Calculated properties

compound & symmetry & system & method & remark & result \\
\hline
Y8Bi3SbTe4 & R-3m & Se substituting for Te (site 1 of 2), 1 in 8 & r²SCAN & - & substitution energy -0.56 eV \\
monoclinic Pb6Se5 & C2/m & (010) facet, 6.3 Å slab & HISS & doubtful: this k-mesh is coarse for a metal & electron affinity 4.93 eV \\
AgAl6 & R-3m & Pb substituting for Ag, 1 in 4 & LDA & - & density of states within about 0.4 eV of the Fermi level 0.363 states/eV per atom \\
orthorhombic AgCu9 & Cmmm & (100) facet, 7.3 Å slab & r²SCAN & - & surface energy 1.60 J/m² \\
orthorhombic Au3Mg8Sn2 & Cmmm & (010) facet, 20.5 Å slab & r²SCAN & - & surface energy 0.86 J/m² \\
orthorhombic Cd2HgS4Zn & Amm2 & - & Stillinger-Weber (force field) & - & shear modulus (Hill average) 32.84 GPa; Young's modulus (Hill average) 84.50 GPa; highest zone-centre vibration of the computed cell 422.4 cm⁻¹; energy of mixing from HgZn3S4 and HgCd3S4 in the Amm2 structure 15.00 meV/atom; Poisson's ratio (Hill average) 0.286; longitudinal speed of sound in a polycrystal 4.490 km/s \\
monoclinic In2N4ScY & C2/m & - & r²SCAN & - & calculated widest gap near the Fermi level 1.508 eV; calculated gap between filled and empty levels 1.508 eV \\
tetragonal AlCu4GaScTi & P4/mmm & Ni on the Cu site, 1/16 substitution & HSE & - & density of states within about 0.4 eV of the Fermi level 0.240 states/eV per atom \\